M-Nb$_2$O$_5$, -1% strain applied along the [110] axis / PBEsol / lowest optical phonon at the zone centre (negative if imaginary) -84.35 cm⁻¹
GeLaPd$_3$ in Imma, #74 / PET-OMat-S (machine-learned potential) / lowest optical phonon at the zone centre (negative if imaginary) 34.73 cm⁻¹
Co$_4$Fe$_2$MnNi$_2$ in P3m1, #156 / PET-OMat-S (machine-learned potential) / lowest optical phonon at the zone centre (negative if imaginary) 44.79 cm⁻¹
In$_4$PdZn in P4/mmm, #123 / PET-OMat-S (machine-learned potential) / lowest optical phonon at the zone centre (negative if imaginary) 64.47 cm⁻¹
Ag4Cd2Sn2SOTe6 in Cm / MACE-MPA-0 (machine-learned potential) / lowest optical phonon at the zone centre (negative if imaginary) 28.41 cm⁻¹
Al$_5$BIn$_2$N$_8$ in Cm, #8 / PBEsol / lowest optical phonon at the zone centre (negative if imaginary) -307.8 cm⁻¹ / mean electronic relative permittivity 5.528 / long-wavelength refractive index (mean over directions) 2.351
Mg4STe3 in R3m / MACE-MPA-0 (machine-learned potential) / lowest optical phonon at the zone centre (negative if imaginary) 29.84 cm⁻¹
Ir$_2$Ta$_3$Zr$_3$ in Pmm2, #25 / PET-MAD-S 1.6 (machine-learned potential) / lowest optical phonon at the zone centre (negative if imaginary) 75.12 cm⁻¹
Sc4In2AlN7 in I4mm / MACE-MPA-0 (machine-learned potential) / lowest optical phonon at the zone centre (negative if imaginary) -198.7 cm⁻¹
BaSi$_2$ in P4$_3$32, #212, +1.5% equibiaxial strain in (001) / SevenNet-0 (machine-learned potential) / lowest optical phonon at the zone centre (negative if imaginary) 36.48 cm⁻¹
Rb3TaSeTe3 in R3m / PET-OMat-S (machine-learned potential) / lowest optical phonon at the zone centre (negative if imaginary) 31.11 cm⁻¹
Co$_3$Ni in P4/mmm, #123 / LDA / lowest optical phonon at the zone centre (negative if imaginary) 166.4 cm⁻¹
Ni4Al5 in P-1 / MACE-MPA-0 (machine-learned potential) / lowest optical phonon at the zone centre (negative if imaginary) 110.9 cm⁻¹
AuPt$_9$Sn$_2$ in P4/mmm, #123 / HSE06 / lowest optical phonon at the zone centre (negative if imaginary) 42.45 cm⁻¹
S$_7$SeV$_2$Zr$_2$ in Cm, #8 / MACE-MPA-0 (machine-learned potential) / lowest optical phonon at the zone centre (negative if imaginary) 23.78 cm⁻¹
BaGd$_2$Se$_3$ in P-3m1, #164 / PET-OMat-S (machine-learned potential) (remark: not the ground state) / lowest optical phonon at the zone centre (negative if imaginary) 71.86 cm⁻¹